Computed values

We ran transition-state theory on r²SCAN+rVV10 on the reaction C8H18O3P* + H2O → OctPO3H2 + OH* at a full inhibitor layer of octylphosphonic acid (bound by OctPO3H2 → PC8H18O3* + ½ H2; 5.7 per nm²) on clean Ru(0001) (in-plane cell area 1.57 nm², pressure of the gas 10 Pa) (remark: this method missed its lab check on layers' densities and losses; a higher saddle may lie on the way; includes a rearrangement of the surface; other bonds change too) and found that its Arrhenius activation energy of the reaction from the adsorbed state (250 °C) is 3.37 eV, its log10 of the prefactor of the reaction from the adsorbed state in s⁻¹ (250 °C) is 12.6 and its log10 of the rate constant of the reaction from the adsorbed state in s⁻¹ (250 °C) is -19.9.

When the reaction [C8H17O3P]H* + Ru(EtCp)2 → [C8H17O3P]Ru(EtCp)* + EtCpH (Ru(EtCp)2 = bis(ethylcyclopentadienyl)ruthenium) at a full inhibitor layer of octylphosphonic acid (bound by OctPO3H2 + NH2* → PC8H18O3* + NH3; 4.3 per nm²) on amorphous Si3N4 with 4.3 NH2 and 4.3 NH per nm² (1.16 nm² cell, gas at 10 Pa) is calculated with transition-state theory on ωB97M-V//r²SCAN+rVV10 (remark: not checked against measurements; from a constrained structure, not a true saddle; its edge-sharing tetrahedra may be unusually reactive; one patch of a glass that a learned potential made; the slab has a lower form; with estimated vibrations), the Arrhenius activation energy of the reaction from the adsorbed state (250 °C) is 7.49 eV, the log10 of the rate constant of the reaction from the adsorbed state in s⁻¹ (250 °C) is -59.2 and the log10 of the reaction probability per collision (250 °C) is -71.5.

We ran transition-state theory on rev-vdW-DF2//r²SCAN+rVV10 on the reaction Mo(CO)6 → Mo(CO)5* + CO* at a full inhibitor layer of ethanol (bound by EtOH → C2H5O* + ½ H2; 6.7 per nm²), less one molecule per cell, on clean (100) surface of TiN (in-plane cell area 1.78 nm², pressure of the gas 10 Pa) (remark: not checked against measurements; with estimated vibrations) and found that its Arrhenius activation energy of the reaction from the adsorbed state (250 °C) is 1.59 eV, its log10 of the rate constant of the reaction from the adsorbed state in s⁻¹ (250 °C) is -4.7 and its log10 of the forward rate per site in s⁻¹, ignoring the reverse reaction (250 °C) is -13.8.

When the reaction Ru(EtCp)2 → C14H17Ru* + H* (by C-H scission; Ru(EtCp)2 = bis(ethylcyclopentadienyl)ruthenium) at a full inhibitor layer of aniline (bound by aniline → C6H6N* + ½ H2; 3.9 per nm²), less one molecule per cell, on clean Cu(100) (in-plane cell area 1.01 nm², pressure of the gas 10 Pa) is calculated with transition-state theory on rev-vdW-DF2//r²SCAN+rVV10 (remark: not checked against measurements; crowded by its periodic images; the inhibitors move aside, over an unknown barrier; with estimated vibrations), the Arrhenius activation energy of the reaction from the adsorbed state (250 °C) is 1.32 eV and the log10 of the rate constant of the reaction from the adsorbed state in s⁻¹ (250 °C) is 0.9.

We ran transition-state theory on HSE06-D3(BJ)//r²SCAN+rVV10 on the reaction O-H* + MoOCl4 → O-MoOCl3* + HCl on Si0.5Ge0.5(100):OH,H with OH on Si and H on Ge in each dimer, alternating sides along the row (in-plane cell area 1.22 nm², pressure of the gas 10 Pa) (remark: r2SCAN+rVV10 missed its lab check on sticking probabilities; an electron probably moves on adsorption; its electronic state is in doubt; one random arrangement of the alloy) and found that its Arrhenius activation energy of the reaction from the adsorbed state (250 °C) is 0.79 eV and its log10 of the rate constant of the reaction from the adsorbed state in s⁻¹ (250 °C) is 4.3.

We ran transition-state theory on r²SCAN+rVV10 on the reaction acetone → acetone* (bound by its C and its O, with one of the surface's OH pulled off it and onto the C in the product's settled form) on OH-terminated amorphous Al2O3 (7.2 OH nm⁻²) (in-plane cell area 1.11 nm², pressure of the gas 10 Pa) (remark: this method missed its lab check on sticking probabilities; a lower path may exist; includes a surface proton's move; one patch of a glass that a learned potential made; the slab has a lower form) and found that its Arrhenius activation energy of the reaction from the adsorbed state (250 °C) is 1.08 eV, its log10 of the prefactor of the reaction from the adsorbed state in s⁻¹ (250 °C) is 12.0, its log10 of the rate constant of the reaction from the adsorbed state in s⁻¹ (250 °C) is 1.6 and its log10 of the forward rate per site in s⁻¹, ignoring the reverse reaction (250 °C) is -1.7.

When the reaction CoCp2 → C10H9Co* + H* (by C-H scission; CoCp2 = bis(cyclopentadienyl)cobalt) at a full inhibitor layer of acetic acid (bound by AcOH → C2H3O2* + ½ H2; 6.8 per nm²) on clean Co(0001) (in-plane cell area 1.47 nm², pressure of the gas 10 Pa) is calculated with transition-state theory on r²SCAN+rVV10 (remark: not checked against measurements; an unconfirmed saddle; the inhibitors move aside, over an unknown barrier; with estimated vibrations), the Arrhenius activation energy of the reaction from the adsorbed state (250 °C) is 2.58 eV, the log10 of the prefactor of the reaction from the adsorbed state in s⁻¹ (250 °C) is 11.2, the log10 of the rate constant of the reaction from the adsorbed state in s⁻¹ (250 °C) is -13.6, the log10 of the reverse rate constant in s⁻¹ (250 °C) is 5.9 and the log10 of the reaction probability per collision (250 °C) is -27.8.

When the reaction O-H* + MoO2Cl2 → O-MoO2Cl* + HCl at a full inhibitor layer of bis(dimethylamino)dimethylsilane (bound by SiMe2(NMe2)2 + H* → SiC4H12N* + C2H7N; 2.0 per nm²), less one molecule per cell, on amorphous MoO3 with 4.1 OH per nm² (a model of molybdenum's native oxide) (1.46 nm² cell, gas at 10 Pa) is calculated with transition-state theory on optB88-vdW//r²SCAN+rVV10 (remark: not checked against measurements; one patch of a glass that a learned potential made; with estimated vibrations), the Arrhenius activation energy of the reaction from the adsorbed state (400 °C) is 0.35 eV, the log10 of the rate constant of the reaction from the adsorbed state in s⁻¹ (400 °C) is 9.4, the log10 of the reverse rate constant in s⁻¹ (400 °C) is 9.7 and the log10 of the reaction probability per collision (400 °C) is -1.8.